Simulation summary

## Sr2GaSbO6 (space group Fm-3m)
DFT-PBEsol results
volume: 12.2 Å³/atom